Simulation summary

Task: estimate the hybrid DFT (HSE06) result for Sc4Zr2Al2SiC (I4/mmm) (remark: doubtful: it includes the strain energy of another functional's geometry).
Answer: mixing energy relative to Sc₂ZrAlC and Sc₂ZrAlSi in the P4/mmm structure -1.638 meV per atom